Simulation summary

When the F-Ca pair (F<sub>O</sub>–Ca<sub>Hf</sub>) in monoclinic HfO<sub>2</sub> is calculated with HSE06 (remark: the host may rearrange around Ca_Hf–F_O(+1)), the magnetic moment (q = +1) is 0 μ_B. We ran HSE06 on the vacancy-C pair (V<sub>Si</sub>–C<sub>Si</sub>) in low quartz (SiO<sub>2</sub>) (remark: C_Si–v_Si(-3) may not be converged; C_Si–v_Si can rearrange into a lower defect) and found that its magnetic moment (q = -3) is 1 μ_B. We ran HSE06 on the H-C pair (H<sub>i</sub>–C<sub>O</sub>) in β-Ga<sub>2</sub>O<sub>3</sub> and found that its magnetic moment (q = +3) is 0 μ_B, its magnetic moment (q = +1) is 0 μ_B and its magnetic moment (q = -1) is 0 μ_B. We ran HSE06 on the Ta-Al pair (Ta<sub>Zr</sub>–Al<sub>Zr</sub>) in monoclinic ZrO<sub>2</sub> (remark: the host may rearrange around Al_Zr–Ta_Zr(+2)) and found that its magnetic moment (q = +2) is 2 μ_B. When the N-Ge pair (N<sub>i</sub>–Ge<sub>Ga</sub>) in α-GaN is calculated with HSE06, the magnetic moment (q = +2) is 2 μ_B, the magnetic moment (q = +1) is 1 μ_B and the magnetic moment (q = 0) is 0 μ_B.